According to DD-PBE0 on HSE06 geometries, a nitrogen dopant on an oxygen site in C-type yttrium oxide (charge +3, spin 1, about C1 symmetry, nucleus: Y with 6 O at 2.13 to 2.63 Å, 3.39 Å from the atom with the most spin) (remark: this charge is never the stable one; the isotropic part lacks core polarization) has an isotropic hyperfine constant a of yttrium-89 of -2.23 MHz and an A_dip(⁸⁹Y) (A∥ = A_iso + 2A_dip) of -0.53 MHz.